Calculated properties

[r2SCAN+rVV10] monoclinic Cl6Mg2Mn in C2/m, No. 12, freestanding sheet, number of layers: 1: net magnetic moment μ = 0.56 Bohr magnetons per atom
[TM] (10-11)-oriented corundum-type vanadium(III) oxide surface in R-3c, No. 167, thickness t = 7.9 Å: net magnetic moment μ = 0.59 Bohr magnetons per atom
[HSE12s] tetragonal ScSiSm in I4/mmm, No. 139: net magnetic moment μ = 2.00 Bohr magnetons per atom
[PBEsol] CuGaMn, slab cut parallel to the (11-20) plane, thickness t ≈ 8 Å: net magnetic moment μ = 1.05 Bohr magnetons per atom
[HISS] (010)-oriented monoclinic F4MgMn surface in C2/c, No. 15, thickness t = 10.8 Å: net magnetic moment μ = 0.83 Bohr magnetons per atom
[r²SCAN] LiFeCl4 in I-4, (100) surface, 11.1 Å film: net magnetic moment μ = 0.83 Bohr magnetons per atom
[PBEsol+SOC] tetragonal PPu2Sb in P4/mmm, No. 123: net magnetic moment μ = 2.30 Bohr magnetons per atom
[r²SCAN] Ca2MnO4 (dicalcium manganate), slab cut parallel to the (010) plane, ~14 Å thick, indexed on the ordered crystal's axes, outermost Ca replaced by Mg: net magnetic moment μ = 0.43 Bohr magnetons per atom
[HSE06] (110)-oriented tetragonal CoFe6NiPt2 surface in P4mm, No. 99, thickness t = 5.8 Å: net magnetic moment μ = 2.24 Bohr magnetons per atom
[HISS] (100)-oriented tetragonal Co3Fe4Pd surface in I4/mmm, No. 139, thickness t = 7.7 Å: net magnetic moment μ = 2.38 Bohr magnetons per atom
[HSE06] monoclinic FeIr2Ni8 in C2/m, No. 12: net magnetic moment μ = 1.02 Bohr magnetons per atom
[PBEsol] tetragonal MnSi2 (manganese disilicide) in I4/mmm, No. 139: net magnetic moment μ = 0.30 Bohr magnetons per atom